DFT results

We ran r²SCAN+rVV10 on a neutral Al atom on C's site in clean 2×1-reconstructed diamond(001) (1.01 nm² cell) and found that its Bader charge of the Al atom in the top atomic layer is 2.23 e and its Bader charge of the Al atom (in the third atomic layer (between the dimer rows)) is 2.41 e.
When a top Al atom (originally bonded to 3 F and 3 O) carrying 1 PEt3 on fluorinated α-phase Al2O3(0001) with 10.2 F per square nanometre (in a rebuilt form of the surface, 1.37 nm² cell) is calculated with r²SCAN+rVV10 (remark: the surface has many rebuilt forms, and lower ones may exist), the Bader charge q of the aluminum atom is 2.55 e, the total Bader charge on the ligands is 0.15 e, the distance the Al atom is displaced outwards is 0.11 angstrom, the shortest Al–surface bond length is 1.79 angstrom and the N_b(Al–surface), remaining is 5.
We ran DFT-r2SCAN on substitutional aluminum on the carbon site (Al_C) in silicon carbodiimide nitride in Aea2, #41 and found that its QTAIM charge of the Al atom with the defect in the -3 charge state is 2.37 e.